At the r2SCAN level, ThRuC2(112) surface in P41 shows a surface energy of 1.49 J m⁻². At the r2SCAN level, the (100) surface of SrLaMg2O3F3 in Pmc21 (remark: may be polar) shows a surface energy of 1.65 J m⁻². At the r2SCAN+D4 level, LiHTeO4(101) surface in Pc (remark: may be polar) shows a surface energy of 0.72 J m⁻². At the r2SCAN level, Co2CuTe(0001) surface in P-3m1 shows a surface energy of 0.06 J m⁻².